First-principles data

compound, space group, case, theory, remark, net spin moment of the cell [μB], largest spin moment on one atom [μB]
ordered Hf0.5Zr0.5S0.5Se1.5, P3m1, "neutral missing S atom (next to 3 Zr), 48-atom cell", LDA, doubtful, 0.430, 0.051